1. fluorite-type Sn$_2$Pt: SCAN DOS near E$_F$ (about ±0.2 eV) 0.289 states/eV per atom, average v$_F$ 9.209 10⁵ m/s
2. HfRu2In (space group P4/mmm): rSCAN DOS near E$_F$ (about ±0.2 eV) 0.531 states/eV per atom, average v$_F$ 4.467 10⁵ m/s
3. Sn7Ge (space group I-42m): HSE06 (remark: doubtful: the k-mesh, or the interpolation on it, may be too coarse) DOS near E$_F$ (about ±0.2 eV) 0.399 states/eV per atom
4. BaPdAlIn (space group R3m): GGA-PBEsol DOS near E$_F$ (about ±0.2 eV) 0.734 states/eV per atom, average v$_F$ 3.963 10⁵ m/s
5. trigonal Sn$_2$GeC$_5$ (space group P3m1): GGA-PBEsol DOS near E$_F$ (about ±0.2 eV) 0.050 states/eV per atom
6. tetragonal Ir$_2$BaSi$_2$ (space group I4/mmm): LDA DOS near E$_F$ (about ±0.2 eV) 0.262 states/eV per atom
7. rhombohedral PtHfS$_2$ (space group R$\bar{3}$m): rev-vdW-DF2 DOS near E$_F$ (about ±0.2 eV) 0.653 states/eV per atom, average v$_F$ 3.592 10⁵ m/s
8. AgGaSe2 (space group P3m1): GGA-PBEsol DOS near E$_F$ (about ±0.2 eV) 0.229 states/eV per atom, average v$_F$ 2.224 10⁵ m/s
9. Ag2Al (space group I4/mmm): HSE06 DOS near E$_F$ (about ±0.2 eV) 0.207 states/eV per atom, average v$_F$ 13.31 10⁵ m/s
10. cubic Laves phase Cr$_2$Nb, uniaxially strained by +1.2% along [110]: AM05 DOS near E$_F$ (about ±0.2 eV) 1.177 states/eV per atom
11. Li3Tl (space group Fm-3m), +1% biaxial strain in the (111) plane: r²SCAN DOS near E$_F$ (about ±0.2 eV) 0.368 states/eV per atom, average v$_F$ 9.009 10⁵ m/s, elastic strain energy 0.695 meV atom⁻¹, mean in-plane stress σ$_∥$ (positive = tensile) 0.603 GPa
12. TaVMn (space group Imma): GGA-PBEsol DOS near E$_F$ (about ±0.2 eV) 1.058 states/eV per atom, shear modulus (VRH average) 89.33 GPa, Young's modulus (Voigt–Reuss–Hill average) 239.2 GPa, Poisson's ratio from the Hill-averaged bulk and shear moduli 0.339, polycrystalline longitudinal elastic wave velocity v$_l$ 5.610 km s⁻¹, transverse wave speed c$_T$ in a polycrystalline solid 2.770 km s⁻¹
13. hexagonal Ni$_3$Pd$_3$Ge$_2$Si (space group P$\bar{6}$2m): LDA DOS near E$_F$ (about ±0.2 eV) 0.286 states/eV per atom
14. Sr2IrRuFe2Ge4 (space group C222): LDA+SOC DOS near E$_F$ (about ±0.2 eV) 0.847 states/eV per atom, maximum spin magnetic moment on a single atom 0.911 μB, maximum magnitude of the site-projected orbital moment 0.019 μB
15. cubic AgCu$_5$ (space group F$\bar{4}$3m): GGA-PBEsol DOS near E$_F$ (about ±0.2 eV) 0.327 states/eV per atom, Drude plasma energy ħω_p averaged over directions 6.961 eV, ⟨ρλ⟩ (orientational average) 9.012 10⁻¹⁶ Ω m²
16. tetragonal CdPtW (space group P4/nmm), (001)-plane biaxial strain: +3%: HSE06 DOS near E$_F$ (about ±0.2 eV) 0.449 states/eV per atom, elastic strain energy 34.54 meV atom⁻¹, mean in-plane stress σ$_∥$ (positive = tensile) 9.626 GPa